Calculated properties

Co (space group P63/mmc), triangular 6-atom Co islands on the (0001) surface, unreconstructed, one layer high on the crystal's own sites, 6×6 cell, one bounded by A steps (square microfacets) and one by B steps (triangular microfacets) by GGA-PBEsol (remark: not checked against measurements; includes the corners and the periodic images) → energy of the A-step island minus the B-step island's 281 meV, energy of the A-step island minus the B-step island's (per atomic spacing of perimeter) 27.0 meV